First-principles data

Calculations on GaAlSb2 (R3m) with Boltzmann equation in r²SCAN yield a relative coherence contribution to the lattice thermal conductivity at room temperature (BTE, r2SCAN) of 0.12 %, a lattice thermal conductivity anisotropy ratio κ_max/κ_min at room temperature (BTE, r2SCAN) of 1.09, a lattice thermal conductivity along the least conductive direction at room temperature (BTE, r2SCAN) of 38.55 W/m·K, a mean fractional phonon linewidth at room temperature from r²SCAN Boltzmann transport calculations of 0.38 %, a κl,avg (300 K, phonon BTE, r2SCAN) of 40.86 W/m·K and an average lattice thermal conductivity at room temperature for a grain size of 20 nm (r2SCAN) of 4.34 W/m·K.
With Boltzmann equation in r²SCAN, we obtain for rhombohedral Mo₂O₃ (R3̄c, #167) a relative coherence contribution to the lattice thermal conductivity at room temperature (BTE, r2SCAN) of 0.50 % and a mean relative phonon linewidth at room temperature (r2SCAN) of 0.5 %.